Computed values

crystal  symmetry  system  theory  remark  result
Ca2Ga  Fm-3m  no spin  r2SCAN meta-GGA  -  density 2.53 g/cm³; cohesive energy 2.59 eV/atom; states at Fermi level 2.65 per eV per atom
Fe$_{6}$GaSn intermetallic  Fm$\bar{3}$m, cubic  -  r2SCAN meta-GGA  -  net magnetic moment 1.9 μB/atom
Ba3MnFe2O9  P63mc  -  HSE06 hybrid DFT  -  calculated band gap 2.3 eV
calcium chromium oxide CaCr$_{3}$O$_{4}$  Pm$\bar{3}$n, cubic  -  DFT (PBE)  -  net magnetic moment 0.0 μB/atom
SbO$_{2}$F  C2/m, monoclinic  -  r2SCAN+rVV10  -  bulk modulus 54 GPa
ordered MnSe$_{0.5}$S$_{0.5}$  P$\bar{6}$m2, hexagonal  transition: Néel  r2SCAN linear response, mean field  -  mean-field Néel temperature by linear response 711 K
LiAlSe2  I-42d  -  DFT (PBE)  -  net magnetic moment 0.0 μB/atom
SrGeP2  Pna21  -  r2SCAN+rVV10  -  formation energy -0.7 eV/atom
CrSCl  Pmma, orthorhombic  -  r2SCAN+rVV10  -  largest atomic moment 2.60 μB; magnetisation 0.00 T; lead of parallel spins over the best other order -136 meV per magnetic atom
TlB$_{2}$F$_{7}$  Pa$\bar{3}$, cubic  -  an optimally tuned hybrid (PBE-based, with a spin-orbit correction)  -  calculated excess of the least direct gap over the band gap, by the optimally tuned hybrid 0.00 eV
BaV3S6Cl2  P321  -  r2SCAN+rVV10  -  volume 21 Å³/atom
KAg2As  I41/amd  -  r2SCAN meta-GGA  -  density 4.29 g/cm³; energy above competing phases 165 meV/atom; cohesive energy 2.51 eV/atom
MnP-type MoAs  Pnma  -  the RPA on formation and cohesion (on PBEsol's orbitals)  from grey As  formation energy by the RPA -0.30 eV per atom
U$_{8}$C$_{7}$As$_{4}$  P2/m, monoclinic  -  r2SCAN meta-GGA  -  formation energy -0.6 eV/atom
rubidium iridium fluoride RbIrF$_{6}$  R$\bar{3}$, rhombohedral  -  r2SCAN meta-GGA  the magnetic order is undecided  largest atomic moment 0.91 μB; magnetisation 0.00 T; lead of parallel spins over the best other order 0.0 meV per magnetic atom
lutetium cobalt boride LuCo$_{4}$B$_{4}$  P4$_{2}$/nmc, tetragonal  -  r2SCAN meta-GGA  -  density 8.92 g/cm³; energy above competing phases -10 meV/atom; states at Fermi level 0.33 per eV per atom
cesium zinc chloride Cs$_{3}$ZnCl$_{5}$  I4/mcm, tetragonal  -  HSE06 hybrid DFT  -  calculated band gap 5.9 eV
TlLaAg2Te4  P4mm  no spin  r2SCAN+rVV10  -  bulk modulus 40 GPa
strontium palladium oxide SrPd$_{3}$O$_{4}$  Pm$\bar{3}$n, cubic  -  DFT (PBE)  -  density 7.62 g/cm³; energy above competing phases -81 meV/atom; cohesive energy 4.29 eV/atom; states at Fermi level 0.16 per eV per atom
cesium vanadium chloride CsVCl$_{3}$  P6$_{3}$/mmc, hexagonal  -  constrained RPA (on PBEsol's bands without spin)  -  repulsion U in the frontier d bands by constrained RPA 4.3 eV; Hund's coupling J in the frontier d bands by constrained RPA 0.40 eV; ratio U/W of the frontier d bands by constrained RPA 1.40; ratio of the cost of moving an electron between two ions to its orbitals' spread by hopping 5.41
Rb2C2O4(CO3)  P21  -  r2SCAN meta-GGA  -  formation energy -1.6 eV/atom
Mn$_{2}$IBr$_{2}$F  Cm, monoclinic  -  r2SCAN+rVV10  -  formation energy -1.4 eV/atom
barium copper scandium selenide BaCuScSe$_{3}$  Cmcm, orthorhombic  -  HSEsol  -  calculated least direct gap 1.69 eV; density 5.73 g/cm³; energy above competing phases -49 meV/atom
Sr$_{8}$Ni intermetallic  P$\bar{6}$m2, hexagonal  -  r2SCAN meta-GGA  -  formation energy 0.0 eV/atom